First-principles data

GeBr2 (germanium dibromide) in R-3m | DFT-r2SCAN | calculated direct band gap 2.62 eV